Simulation summary

Sc substituting for Ta in TaWS4 in P-3m1 (1 in 6) was studied in GGA-PBE (remark: doubtful: it includes the strain energy of another functional's geometry), where its ΔE_sub equals 0.00 eV. N at the S position (NS) in PtSnS in P213, no. 198 (1 of 8 replaced) was studied in GGA-PBEsol, where its ΔE_sub equals 3.35 eV.